When subsurface fluorine occupying an interstitial position in Ir(111) (1.7 F atoms/nm², lowest-energy site 2.15–4.3 Å below the surface) is calculated with BEEF-vdW on rescaled rev-vdW-DF2 geometries (remark: the same calculation in rev-vdW-DF2 missed its lab check on pure metals), the ΔE<sub>abs</sub>(F) vs. HF(g) − ½ H<sub>2</sub>(g) (< 0 exothermic) is 6.57 eV and the ΔE relative to on-surface F is 6.35 eV.